{"formula": "La2ZnIn", "sg": "Fm-3m", "xc": "r2SCAN meta-GGA", "calculated energy gap [eV]": 0.0}